formula, space group, method, result
LiNiOS, P3m1, PBEsol, cell parameter a 3.005 Å; c-axis length 5.665 Å; mass per unit volume 4.261 g/cm^3; nearest-neighbor distance averaged over all atoms 2.101 Å; minimum atomic pair distance r_min 2.074 Å
monoclinic Hf₆C₅, C2/m, PBEsol, cell parameter a 5.646 Å; cell length b 9.759 Å; c-axis length 5.649 Å; β (conventional cell) 109.5 °